Calculated properties

crystal; symmetry; case; functional; remark; result
CH3CH2OH adsorbed on Mo(110) precovered with 1.7 PhEt per nm²; -; 1.75 nm² cell, PhEt: ethylbenzene; optB88-vdW//rev-vdW-DF2; "the same calculation in rev-vdW-DF2 missed its lab check on clean surfaces; the search may have missed a lower arrangement of the layer"; surface binding energy of the adsorbate, Eb (negative if bound) -0.81 eV
HCl-mediated Y–O bond scission in the Y2O3 model cluster Y(OH)2(H2O)-OY(OH)2(H2O) in water; -; pathway with the new ligand coordinating to the metal first, 3 additional explicit waters, preformed etchant complex at 1 mol/L; PBE0-D3(BJ)/SMD//B3LYP-D4; "this method missed its lab check; includes the metal's uptake of water; the metal may hold too few waters; forms with a further bridge, which can be much lower, were left out"; G_rel of the product complex (25 °C, reference: infinitely separated reactants) -96.2 kJ/mol
(2×1)-reconstructed Ge(100) surface with each dimer atom capped by a single H; -; "etch step (*Ge)GeI3 → *GeI + GeI2(g) (GeI2 leaving; once the site has reacted with 2 HI), simulation box with 1.28 nm² in-plane area"; HSE06-D3(BJ)//r2SCAN+rVV10 with a ωB97M-V cluster correction; "r2SCAN+rVV10 missed its lab check on desorption; may include the relief of strain in an etched pit"; "reaction energy to separated products 1.08 eV; desorption energy of the gas-phase product 0.83 eV"
Ru(0001) with no preadsorbed species; -; band of the umbrella of CH3 bonded to N (2 modes per cell) at the reacting site before the step SiMe3* → SiMe2* + Me* (earlier: SiMe3(NMe2) dissociates at its bond to NMe2), computational cell 1.0 nm² in area; r2SCAN+rVV10; -; assigned motion's contribution to the vibrational band 76 %
reaction 4 Pt(s) + B2H6(g) → 2 Pt2B(s) + 3 H2(g); -; -; rev-vdW-DF2; not checked against measurements; "reaction energy without zero-point or thermal corrections -1.13 eV; reaction free energy ΔG(T = 200 °C, pi = 1 bar for each gas) -2.63 eV; reaction free energy ΔG(T = 300 °C, pi = 1 bar for each gas) -2.86 eV; reaction free energy ΔG(T = 400 °C, pi = 1 bar for each gas) -3.10 eV"
4H-SiC; P63mc; Ti on Si's site next to interstitial O, 4H polytype, charge -2, on the Si site with 4 C at 1.88 to 1.89 Å, atom: O with 3 Si at 1.77 to 1.80 Å, 1 Ti at 1.90 Å and 3 C at 2.29 to 2.31 Å, part of the defect; PBEsol ΔSCF on r2SCAN geometries; such values missed their lab check; O 1s core-level binding energy shift relative to substitutional O on the C site in charge state +2 -4.34 eV
α-cristobalite SiO2(101) with a single-silanol density of 4.9 nm⁻²; -; band of the Si-O stretch of OH bonded to La and Si (2 modes per cell) at the reacting site before the step La-O-H* + Hf(NMe2)4 → La-O-Hf(NMe2)3* + HNMe2 (earlier: LaCp3 binds at O-H and loses Cp as CpH, then H2O replaces the grafted group's Cp with OH, releasing CpH (twice)), computational cell 1.6 nm² in area; r2SCAN+rVV10; "such values missed their lab check in r2SCAN+rVV10; other bonds also changed, which the equation doesn't show"; "intensity-weighted mean harmonic frequency 947 cm^-1; harmonic wavenumber with deuterium substituted for hydrogen 940 cm^-1"
SiO2 on 4H-SiC(1-100); -; "interstitial C (charge +2; 5.2 Å into the amorphous SiO2 from the interface; nearest its centre are C at 0.0 Å, O at 1.1 Å and Si at 2.0 Å) in a stack"; PBEsol on HSE06 geometries; "atoms' shifts narrowly missed their lab check; one small model of the interface; atoms move off their sites"; "initial-state shift in the 1s binding energy of one oxygen atom caused by the defect centered 3.4 Å away 1.19 eV; defect-induced Si 2p XPS binding energy shift in the initial-state approximation for the one atom of the lower-valued of 2 types located 3.7 Å from the center of the defect 0.92 eV; defect-induced chemical shift of the silicon 2p binding energy (initial state, one atom, higher-valued of 2 environments at 3.7 Å from the defect centre) 1.43 eV; defect-induced O 1s XPS binding energy shift in the initial-state approximation for the one atom of the lower-valued of 2 types located 3.8 Å from the center of the defect 0.66 eV; defect-induced chemical shift of the oxygen 1s binding energy (initial state, one atom, higher-valued of 2 environments at 3.8 Å from the defect centre) 0.94 eV; defect-induced initial-state O 1s binding-energy shift averaged over 2 atoms 3.9 Å from the defect center (lower-valued of 2 site types at that distance) 0.74 eV"
cyclo[C(CH2CH3)CH2CH2CH2CH2] adsorbed on Al-terminated Ni2Al3(10-11); -; -; RPBE//rev-vdW-DF2; the same calculation in rev-vdW-DF2 missed its lab check; E_form using CH4 gas and H2 gas as references 6.29 eV
diamond (C); -; Mg-vacancy complex, charge -1, spin 3/2, about C2h symmetry, nucleus: C with 4 C at 1.54 to 1.55 Å, 2.42 Å from the atom with the most spin, mean of 4 alike; r2SCAN on HSE06 geometries; the ground state is unsure; N↑ − N↓ in the atom's Voronoi cell 0.032 electrons
Ir(111), with a quarter layer of O in fcc hollows (2×2); -; "band of the antisymmetric Ru-C stretch of CH bonded to two C and Ru (mixed with the skeletal bend at Ru bonded to 10 C; skeletal bend at C bonded to three C and Ru; the higher in wavenumber of 2 such; one mode per cell) at the reacting site after the step Ru(EtCp)2 → C14H17Ru* + H* (Ru(EtCp)2 dissociates at a C-H bond of an ethyl's CH3), 1.0 nm² cell"; PBEsol; "such values missed their lab check in r2SCAN+rVV10; the product may have lower forms"; harm. freq. 452 cm^-1
wurtzite ZnO; -; complex of substitutional Na on the Zn site and substitutional Cu on the Zn site, charge 0, spin 1, about Cs symmetry, nucleus: Na with 4 O at 2.17 to 2.25 Å, part of the defect, 3.17 Å from the atom with the most spin; DD-PBE0 on HSE06 geometries; the isotropic part lacks core polarization; "isotropic part of the sodium-23 hyperfine tensor -0.75 MHz; b(²³Na) [A∥ = a + 2b] 0.72 MHz"